Relaxed structures from a DFT study of these cases:
- bulk wurtzite Al0.86Sc0.14N; ordered alloy with zigzag chains of the rarer cation, stress-free
- bulk NiAs-type MoN; stress-free
- a shorted capacitor of wurtzite Al0.86Sc0.14N (0001) between N-ended MoN(0001) electrodes; 8 cation planes thick, ordered alloy with zigzag chains of the rarer cation, NiAs-type MoN strained to fit the film, abrupt single-domain model

They can include metastable forms, forms that only their symmetry keeps from distorting, and reference structures, such as a clean host or a free molecule. Many lattices were held, and may come from another functional. Learned potentials proposed many of the starting structures, and made any amorphous part.

A periodic stack of film and electrode (48 Al, 27 Mo, 92 N and 8 Sc atoms), relaxed in r2SCAN+rVV10 with its third lattice vector free:
175
Lattice="8.3742 0 0 -4.2013 7.2682 0 -1.3477 -4.0791 29.728" pbc="T T T"
N 1.6 0.312 0.049
Al 5.366 1.065 0.035
Al 4.595 3.927 0.026
Al -0.791 3.277 0.057
Al 1.636 5.055 0.074
N -1.077 5.969 1.618
N 2.397 2.243 1.809
N 5.229 1.03 1.859
N -0.812 3.034 1.91
N 4.708 4.141 1.85
N 1.714 5.193 1.908
N 8.05 -0.085 2.029
Sc 1.743 0.3 2.165
Al 1.061 3.442 2.349
Al 0.525 6.521 2.439
Al 6.984 1.36 2.52
Al 4.086 2.437 2.498
Al -1.871 4.468 2.458
Al 3.442 5.441 2.52
N 1.026 3.415 4.289
N -1.914 4.527 4.334
N 0.519 6.542 4.326
N 1.841 0.348 4.443
N 6.927 1.481 4.372
N 4.093 2.408 4.358
N 3.426 5.314 4.368
Sc -0.136 -0.04 4.863
Al 2.298 2.118 4.903
Al -0.74 3.126 4.923
Al 1.645 5.101 4.924
Al -1.246 6.197 4.947
Al 5.214 1.017 4.959
Al 4.702 4.092 4.963
N 5.211 1.017 6.844
N 2.33 2.237 6.794
N -0.716 3.069 6.821
N 4.724 4.139 6.845
N 1.667 5.154 6.817
N -1.184 6.082 6.82
N -0.245 -0.056 7.001
Al 4.735 -0.738 7.431
Sc 1.754 0.344 7.382
Al -1.39 1.395 7.428
Al 4.088 2.446 7.43
Al 1.056 3.466 7.418
Al -1.873 4.449 7.434
Al 3.436 5.431 7.427
N 4.735 -0.73 9.324
N -1.45 1.492 9.307
N 4.072 2.407 9.317
N 1.026 3.419 9.316
N -1.91 4.502 9.324
N 3.409 5.321 9.306
N 1.828 0.354 9.501
Sc -0.183 -0.043 9.85
Al 2.969 -1.1 9.927
Al 5.21 1.028 9.917
Al 2.309 2.14 9.926
Al -0.75 3.117 9.922
Al 4.691 4.094 9.917
Al 1.649 5.112 9.924
N 3.025 -1.2 11.796
N 5.209 1.022 11.818
N 2.336 2.248 11.796
N -0.717 3.062 11.819
N -3.655 4.14 11.817
N 1.666 5.153 11.812
N -0.261 -0.06 11.966
Sc 1.754 0.337 12.317
Al 4.73 -0.736 12.413
Al -1.393 1.389 12.412
Al 4.09 2.447 12.421
Al 1.057 3.465 12.415
Al -1.878 4.45 12.417
Al 3.434 5.43 12.408
N 7.61 -1.943 14.281
N 4.728 -0.733 14.315
N -1.438 1.488 14.288
N 4.071 2.399 14.317
N 1.033 3.413 14.315
N -1.917 4.511 14.32
N 1.847 0.355 14.407
Sc -0.141 -0.043 14.819
Al 2.953 -1.071 14.936
Al 5.226 1.018 14.886
Al 2.297 2.104 14.933
Al -0.75 3.121 14.888
Al -3.697 4.095 14.885
Al 1.653 5.114 14.901
N 5.861 -2.112 16.792
N 3 -1.168 16.824
N 5.243 1.02 16.79
N 2.304 2.215 16.821
N -0.732 3.079 16.791
N -3.693 4.127 16.787
N -0.276 -0.078 16.891
Al -0.764 -1.863 17.423
Al 4.772 -0.716 17.425
Al -1.352 1.387 17.364
Al 4.097 2.409 17.354
Al 1.015 3.512 17.427
Al -1.924 4.45 17.355
Sc 1.687 0.327 17.668
N 5.819 -0.476 19.215
N 4.425 2.009 19.248
N 0.307 4.324 19.217
N 3.101 4.425 19.214
N 0.336 -0.492 19.329
N 3.084 -0.424 19.314
N -1.134 1.882 19.254
N 1.638 1.927 19.311
N -2.438 4.391 19.252
Mo -1.11 -1.269 20.515
Mo 4.473 -1.292 20.515
Mo -2.536 1.139 20.506
Mo -1.098 3.539 20.51
Mo -3.892 3.596 20.506
Mo 1.688 3.565 20.51
Mo 1.713 -1.281 20.564
Mo 0.271 1.123 20.564
Mo 3.069 1.167 20.557
N 1.712 -2.897 21.926
N 4.491 -2.906 21.906
N 7.273 -2.885 21.907
N 5.858 -0.479 21.909
N -1.126 1.94 21.926
N 4.472 1.973 21.923
N 0.287 -0.483 21.96
N 3.096 -0.468 21.955
N 1.675 1.96 21.953
Mo -1.119 -1.289 23.402
Mo 1.687 -1.278 23.418
Mo 4.48 -1.293 23.41
Mo -2.512 1.134 23.38
Mo 0.277 1.141 23.412
Mo 3.084 1.147 23.406
Mo -3.911 3.576 23.387
Mo -1.112 3.568 23.398
Mo 1.669 3.574 23.396
N 0.279 -2.079 24.885
N 3.067 -2.079 24.904
N 5.859 -2.1 24.927
N -1.111 0.309 24.857
N 4.484 0.314 24.88
N 1.683 0.355 24.891
N -2.517 2.761 24.857
N 0.253 2.755 24.904
N 3.067 2.773 24.865
Mo -2.485 1.132 26.231
Mo -1.104 -1.295 26.308
Mo 4.464 -1.288 26.319
Mo 1.67 -1.25 26.292
Mo 0.262 1.135 26.294
Mo 3.104 1.168 26.253
Mo 1.648 3.541 26.284
Mo -3.905 3.567 26.259
Mo -1.164 3.562 26.299
N 0.317 -2.086 27.537
N -1.116 0.321 27.5
N -2.519 2.713 27.541
N 3.084 2.751 27.473
N 5.805 -2.179 27.632
N 2.995 -2.023 27.626
N 4.587 0.336 27.602
N 1.739 0.485 27.616
N 0.139 2.697 27.638
N 5.671 -2.375 29.013
N 2.751 -1.889 29.028
N -3.502 0.425 29.001
N 1.939 0.83 28.953
N -0.169 2.591 28.995
Al -2.764 2.189 29.439
Al 0.785 -2.048 29.53
Sc 2.547 3.032 29.521
N -0.387 -0.645 29.63
